Calculated properties

When NaCa$_2$ReN$_4$ (sodium calcium rhenium nitride) [Pmn2$_1$] is calculated with r²SCAN, the electrons per atom (filled shells, Re 5d) is 4.2, the band centre from the valence band top (filled shells, Re 5d) is -3.83 eV, the electrons per atom (filled shells, N 2p) is 4.4 and the band centre from the valence band top (filled shells, N 2p) is -1.79 eV.
When MoTe2O7 [P21/c] is calculated with r²SCAN, the electrons per atom (filled shells, Mo 4d) is 3.4, the band centre from the valence band top (filled shells, Mo 4d) is -4.09 eV, the electrons per atom (filled shells, Te 5s) is 1.4, the band centre from the valence band top (filled shells, Te 5s) is -7.87 eV, the electrons per atom (filled shells, Te 5p) is 1.8 and the band centre from the valence band top (filled shells, Te 5p) is -4.22 eV.
When Ag$_4$F$_2$O [I4/mmm] is calculated with r²SCAN, the electrons per atom (filled shells, Ag 4d) is 9.8, the band centre from the Fermi level (filled shells, Ag 4d) is -2.92 eV, the electrons per atom (filled shells, O 2p) is 5.1, the band centre from the Fermi level (filled shells, O 2p) is -4.49 eV, the electrons per atom (filled shells, F 2p) is 5.7 and the band centre from the Fermi level (filled shells, F 2p) is -4.39 eV.
We ran r²SCAN on Fr2RaZn3F12 [R-3m] and found that its electrons per atom (filled shells, Zn 3d) is 9.7, its band centre from the Fermi level (filled shells, Zn 3d) is -4.35 eV, its electrons per atom (filled shells, F 2p) is 5.7 and its band centre from the Fermi level (filled shells, F 2p) is -2.14 eV.
When La$_4$Pd$_5$Au$_2$ intermetallic [P2/m] is calculated with r²SCAN, the electrons per atom (filled shells, La 5d) is 2.0, the band centre from the Fermi level (filled shells, La 5d) is -2.59 eV, the electrons per atom (filled shells, La 4f) is 0.2, the band centre from the Fermi level (filled shells, La 4f) is -2.52 eV, the electrons per atom (filled shells, Pd 4d) is 9.3 and the band centre from the Fermi level (filled shells, Pd 4d) is -3.06 eV.
We ran r²SCAN on Bi$_3$C$_2$Sc$_9$ [P$\bar{3}$m1] and found that its electrons per atom (filled shells, Bi 6p) is 3.9 and its band centre from the Fermi level (filled shells, Bi 6p) is -3.78 eV.
We ran r²SCAN on Pd$_7$ZnAs$_2$ (palladium zinc arsenide) [I4/mmm] and found that its electrons per atom (filled shells, As 4p) is 3.5 and its band centre from the Fermi level (filled shells, As 4p) is -4.96 eV.
When Zn$_3$Al$_{12}$Ge (zinc aluminum germanide) [P4/mmm] is calculated with r²SCAN, the electrons per atom (filled shells, Ge 4p) is 2.7 and the band centre from the Fermi level (filled shells, Ge 4p) is -4.31 eV.
When TaPdGa intermetallic [I4mm] is calculated with r²SCAN, the electrons per atom (filled shells, Ta 5d) is 4.0, the band centre from the Fermi level (filled shells, Ta 5d) is -2.51 eV, the electrons per atom (filled shells, Pd 4d) is 9.2, the band centre from the Fermi level (filled shells, Pd 4d) is -3.90 eV, the electrons per atom (filled shells, Ga 4s) is 1.0 and the band centre from the Fermi level (filled shells, Ga 4s) is -7.67 eV.
We ran r²SCAN on LaInS3 [Pnma] and found that its electrons per atom (filled shells, S 3p) is 4.7 and its band centre from the valence band top (filled shells, S 3p) is -2.38 eV.
When AlCTi$_2$ MAX phase [P6$_3$/mmc] is calculated with r²SCAN, the electrons per atom (filled shells, Ti 3d) is 2.8, the band centre from the Fermi level (filled shells, Ti 3d) is -2.20 eV, the electrons per atom (filled shells, Al 3p) is 2.4, the band centre from the Fermi level (filled shells, Al 3p) is -2.50 eV, the electrons per atom (filled shells, C 2p) is 3.3 and the band centre from the Fermi level (filled shells, C 2p) is -3.41 eV.
We ran r²SCAN on BBaGaO$_4$ [Pccn] and found that its electrons per atom (filled shells, B 2p) is 1.0, its band centre from the valence band top (filled shells, B 2p) is -3.58 eV, its electrons per atom (filled shells, O 2p) is 5.1 and its band centre from the valence band top (filled shells, O 2p) is -1.98 eV.
When As$_2$GdO$_2$YZn$_2$ [P4mm] is calculated with r²SCAN, the electrons per atom (filled shells, O 2p) is 4.9 and the band centre from the valence band top (filled shells, O 2p) is -4.30 eV.
When TiV$_2$B$_6$ (titanium vanadium boride) [P6/mmm] is calculated with r²SCAN, the electrons per atom (filled shells, Ti 3d) is 2.9, the band centre from the Fermi level (filled shells, Ti 3d) is -3.79 eV, the electrons per atom (filled shells, V 3d) is 3.9, the band centre from the Fermi level (filled shells, V 3d) is -3.26 eV, the electrons per atom (filled shells, B 2p) is 2.6 and the band centre from the Fermi level (filled shells, B 2p) is -6.00 eV.
When C$_8$Cl$_5$La$_8$ [P2$_1$/c] is calculated with r²SCAN, the electrons per atom (filled shells, La 5d) is 1.8, the band centre from the Fermi level (filled shells, La 5d) is -3.33 eV, the electrons per atom (filled shells, La 4f) is 0.2, the band centre from the Fermi level (filled shells, La 4f) is -2.67 eV, the electrons per atom (filled shells, C 2p) is 3.0 and the band centre from the Fermi level (filled shells, C 2p) is -4.19 eV.
When TiCoCuZn intermetallic [F$\bar{4}$3m] is calculated with r²SCAN, the electrons per atom (filled shells, Ti 3d) is 3.2, the band centre from the Fermi level (filled shells, Ti 3d) is -2.03 eV, the electrons per atom (filled shells, Co 3d) is 7.8, the band centre from the Fermi level (filled shells, Co 3d) is -2.42 eV, the electrons per atom (filled shells, Cu 3d) is 9.7 and the band centre from the Fermi level (filled shells, Cu 3d) is -3.69 eV.